Computed values

InGa4P2As3 (I-4m2) was studied in HSE06, where its calculated E_g equals 1.51 eV.